When gaseous W(CH3)4Br is calculated with ωB97X-D3(BJ), the net dipole moment is 0.44 D. When a surface O atom (bonded to 2 Ga, and to Ga of the adsorbate; 0.4 Å above the adsorbate-free surface's top heavy atom) beside reacted GaEt3 (split into C4H10Ga (on O) and C2H5 (on Ga)) on bare β-Ga2O3(010) (coverage 0.73 per nm²) is calculated with r²SCAN on r²SCAN+rVV10 geometries (remark: the surface is metastable, as it has a lower form; other products may be lower), the O Bader charge (ground state) is -1.28 e and the Bader charge on O in the core-hole state, including the charge of the hole is -0.78 e. We ran transition-state theory on RPBE//r²SCAN+rVV10 on the etch step *TaF2 + *F → TaF3(g) (the Ta is an adatom, and takes F from the terrace) on Ta(110) with a terrace F coverage of 0.8 nm⁻² (1.23 nm² cell) (remark: not checked against measurements; the products lie above the transition state) and found that its log10 k for crossing the barrier at 25 °C (k in s⁻¹) is -1.6, its log10 k for crossing the barrier at 250 °C (k in s⁻¹) is 4.7 and its log10 k for crossing the barrier at 600 °C (k in s⁻¹) is 8.0. We ran r²SCAN+rVV10 on an O vacancy with 2 N in place of 2 O beside it near the interface of amorphous Al2O3 on monolayer MoS2 (1.5 Å into the amorphous Al2O3 from interface 1) (remark: one site in one model; includes a wider rearrangement of the stack; the same calculation in HSE06 missed its lab check) and found that its (+1/0) charge transition level above the VBM of monolayer MoS₂ is 1.11 eV. When interstitial O in rhombohedral Bi2Se3 [R-3m] (with the pure elements as reservoirs) is calculated with HSE06 (remark: a lower state may be missing; not checked against measurements), the defect formation energy E^f for a mid-gap Fermi level is 0.18 eV, the lowest-formation-energy charge state at midgap is 0.00 e, the formation energy (charge 0, Fermi level at VBM) is 0.18 eV and the formation energy (charge -2, Fermi level at VBM) is 1.32 eV. We ran PBEsol on the band of the Si-H stretch of SiH bonded to three Si (mixed with the Ge-H stretch of GeH3 bonded to Si; 3 modes per cell) at the reacting site after the step Ge2H6(g) → GeH3* + GeH3* (at two bonded surface atoms (bare Si and bare Ge)) on Si(110) slab with H atoms on the remaining surface sites (1.3 nm² cell) (remark: not checked against measurements; the product may have lower forms; rough, from few k-points) and found that its in-plane IR intensity per cell (x + y) is 520 km/mol. When rhodium interstitial in amorphous Ga₂O₃ (charge -1, Fermi level at mid-gap, mean over cells' lowest sites) is calculated with r2SCAN (remark: not checked against measurements; a learned potential made the glass; charge or spin leaves the guest in some cells), the E_sol vs. bulk Rh is 3.32 eV and the solution energy relative to a free Rh atom is -2.09 eV. We ran r²SCAN+rVV10 on a single Cu adatom on 1 ML pseudomorphic Co/Rh(111) (remark: not checked against measurements; the search for paths was incomplete; a lower site may have been missed; the added element's arrangement is assumed) and found that its adatom migration barrier for hopping in the most favourable direction is 0.022 eV. We ran HSE06 on a Sb_Ga center in CuAu-I ordered In₀.₅Ga₀.₅As (an ordered alloy, in its lowest form at each charge) (remark: not checked against measurements) and found that its Fermi level above E_V at which the stable charge state changes between +2 and +1, for a hydrostatic volume change of -1.5% is 0.527 eV, its Fermi level above E_V at which the stable charge state changes between +2 and +1, for a hydrostatic volume change of +1.5% is 0.507 eV, its CTL (+2/+1) referenced to the valence band edge, -2% in-plane biaxial strain on (001) is 0.480 eV, its ε(+2/+1) above the VBM at -1% strain under uniaxial stress along [100] of the tetragonal cell is 0.459 eV and its ε(+2/+1) above the VBM at +1% strain under uniaxial stress along [100] of the tetragonal cell is 0.473 eV. We ran HSEsol on the Mg_Si–Mg_Si center in alpha-quartz silica (in its lowest form at each charge) (remark: not checked against measurements) and found that its (0/−) charge transition level above the VBM is 3.16 eV. We ran r2SCAN on an O atom (bonded to 1 Ga and 3 Zn at 1.91 to 2.08 Å) in Ga-Zn-O in the amorphous phase (Ga:Zn at. ratio 1:5) (defect-free, quenched sample 6) (remark: such values missed their lab check; a learned potential made the glass) and found that its ¹⁷O quadrupolar coupling constant C_Q is -3.34 MHz and its quadrupole asymmetry parameter η is 0.86. We ran rev-vdW-DF2 on an ordered monolayer of the carboxylic acid C12H24O2 (R-COOH → RCOO* + ½ H2, R = undecyl) on clean Al(111) (4.84 molecules per nm², 1 per cell) (remark: this kind of calculation missed its lab check; such tilts were far too large) and found that its polar angle of the tail axis measured from the substrate normal is 34 deg.